compound	system	method	remark	E_diss at 0 K [eV]
gas-phase dissociation SnCl(OEt)⁺ → Sn(OEt)⁺ + Cl	-	ωB97M-V//ωB97X-D3(BJ)	not checked against measurements	1.37
gas-phase dissociation TiF4(NMe3)⁺ (in loosely held pieces) → TiF3(NMe3) + F⁺	-	ωB97M-V//ωB97X-D3(BJ)	not checked against measurements	14.15
gas-phase dissociation SiH(NEt2)⁻ → SiH⁻ + NEt2	-	ωB97M-V//ωB97X-D3(BJ)	not checked against measurements; more diffuse functions might bind the anion more	2.92
fragmentation pathway [NbO2Br]⁺ → NbO2 + [Br]⁺ (gas phase)	-	ωB97M-V//ωB97X-D3(BJ)	not checked against measurements	5.11
gas-phase fragmentation reaction [SiCl(NH2)3]⁺ → [NH2]⁺ + SiCl(NH2)2	-	ωB97M-V//ωB97X-D3(BJ)	not checked against measurements	6.95
the gas-phase dissociation SeF2⁻ → SeF⁻ + F	-	ωB97M-V//ωB97X-D3(BJ)	not checked against measurements	3.42
gas-phase dissociation Sc(SiH3)3⁺ (rearranged) → Sc(SiH3)2 + SiH3⁺	-	ωB97M-V//ωB97X-D3(BJ)	not checked against measurements; unsure, as CCSD(T) disagrees	3.98
gas-phase dissociation Ta(NtBu)(NEtMe)2⁺ (rearranged) → Ta(NEtMe)2⁺ (rearranged) + NtBu	-	ωB97M-V//ωB97X-D3(BJ)	not checked against measurements; a ground state's spin is unsure	5.70
gas-phase dissociation SiH3(OEt)⁺ → SiH3 + OEt⁺ (rearranged)	-	ωB97M-V//ωB97X-D3(BJ)	not checked against measurements	1.06
the gas-phase dissociation GeH2Et2⁺ → GeHEt2⁺ + H	-	ωB97M-V//ωB97X-D3(BJ)	not checked against measurements	1.14
reaction GeF(OH)2⁺(g) → GeF(OH)⁺(g) + OH(g)	-	ωB97M-V//ωB97X-D3(BJ)	not checked against measurements	4.05
fragmentation pathway [SnF3I]⁺ → SnF2I + [F]⁺ (gas phase)	-	ωB97M-V//ωB97X-D3(BJ)	not checked against measurements	11.37
fragmentation pathway [Ge(O)H2]⁺ → Ge(O)H + [H]⁺ (gas phase)	-	ωB97M-V//ωB97X-D3(BJ)	not checked against measurements; the ion is at best metastable	6.59
gas-phase fragmentation of precursor ion [CH2FBr]⁻ (a loose complex) to product ion [CH2Br]⁻ by neutral loss of F	-	ωB97M-V//ωB97X-D3(BJ)	not checked against measurements	4.44
gas-phase dissociation SiPh(OMe)2⁻ → Si(OMe)2 + Ph⁻	-	ωB97M-V//ωB97X-D3(BJ)	not checked against measurements	2.44
fragmentation pathway [BHBr2]⁺ → BBr2 + [H]⁺ (gas phase)	-	ωB97M-V//ωB97X-D3(BJ)	not checked against measurements	7.41
gas-phase dissociation OiPr⁺ (rearranged) → MeCHO⁺ + CH3	parent molecule: isopropoxyl radical	ωB97M-V//ωB97X-D3(BJ)	not checked against measurements	4.80
gas-phase dissociation HfCp2Br⁺ → HfCp2 + Br⁺	-	ωB97M-V//ωB97X-D3(BJ)	not checked against measurements; a ground state's spin is unsure	10.61
splitting of the free NiI⁺ molecular ion into a singly charged nickel cation and a neutral iodine atom	-	ωB97M-V//ωB97X-D3(BJ)	not checked against measurements; includes a large, rough spin-orbit shift; the double hybrid and the other functionals disagree; a ground state's spin is unsure	1.87
gas-phase dissociation AlH2Ph⁻ → AlH2 + Ph⁻	-	ωB97M-V//ωB97X-D3(BJ)	not checked against measurements	3.26
gas-phase elimination of atomic chlorine from RuCl2(CO)3⁺ yielding RuCl(CO)3⁺	-	ωB97M-V//ωB97X-D3(BJ)	not checked against measurements	1.66
the gas-phase dissociation Te(SiMe3)F⁺ → Te(SiMe3) + F⁺	-	ωB97M-V//ωB97X-D3(BJ)	not checked against measurements	12.87
gas-phase dissociation c-C4F8⁻ → c-C4F7⁻ + F	parent molecule: octafluorocyclobutane	ωB97M-V//ωB97X-D3(BJ)	not checked against measurements	2.46
dissociation of rearranged WOCl4(C2H4)⁺ into WCl4(C2H4)⁺ and O in the gas phase	-	ωB97M-V//ωB97X-D3(BJ)	not checked against measurements	4.22
gas-phase dissociation SnMe2I⁺ → SnMeI⁺ + CH3	-	ωB97M-V//ωB97X-D3(BJ)	not checked against measurements	2.87
loss of neutral NH2 from As(NH2)2⁻ to form As(NH2)⁻ in the gas phase	-	ωB97M-V//ωB97X-D3(BJ)	not checked against measurements	2.75
the gas-phase dissociation BMe(NH2)⁻ → B(NH2) + CH3⁻	-	ωB97M-V//ωB97X-D3(BJ)	not checked against measurements; more diffuse functions might bind the anion more	2.80
gas-phase dissociation Ru(acac)(CO)⁺ → Ru(CO) + acac⁺ (rearranged)	acac: acetylacetonato	ωB97M-V//ωB97X-D3(BJ)	not checked against measurements	4.99
fragmentation pathway [BCl2(OH)]⁺ → BCl(OH) + [Cl]⁺ (gas phase)	-	ωB97M-V//ωB97X-D3(BJ)	not checked against measurements	7.00
the gas-phase dissociation NiHF⁺ (rearranged) → NiH + F⁺	-	ωB97M-V//ωB97X-D3(BJ)	not checked against measurements	13.78
gas-phase dissociation W(NtBu)2(NMe2)2⁺ → W(NtBu)2(NMe2) + NMe2⁺	-	ωB97M-V//ωB97X-D3(BJ)	not checked against measurements; a ground state's spin is unsure; the ion is taken intact, though it has a lower isomer	5.31
the gas-phase dissociation CuHF⁻ → CuF⁻ + H	-	ωB97M-V//ωB97X-D3(BJ)	not checked against measurements	3.66